At the r²SCAN on HSE06 geometries level, the In_Sn–Nb_Sn complex in cassiterite (SnO2) (charge +1, spin 1/2, about Cs symmetry, nucleus: Sn with 6 O at 1.99 to 2.16 Å, 2.16 Å from the atom with the most spin) (remark: the isotropic part lacks core polarization) shows an isotropic ¹¹⁹Sn hyperfine coupling constant A_iso of 128 MHz and an anisotropic part (A∥ − a)/2 of the ¹¹⁹Sn hyperfine interaction of 4.07 MHz.

According to r²SCAN on HSE06 geometries, the Au_Si–Sn_Si complex in diamond cubic Si [No. 227] (charge 0, spin 1/2, about Cs symmetry, nucleus: Sn with 3 Si at 2.54 to 2.55 Å and 1 Au at 2.67 Å, part of the defect, 3.83 Å from the atom with the most spin) (remark: the isotropic part lacks core polarization) has an isotropic ¹¹⁹Sn hyperfine coupling constant A_iso of 59.6 MHz and an anisotropic part (A∥ − a)/2 of the ¹¹⁹Sn hyperfine interaction of 10.3 MHz.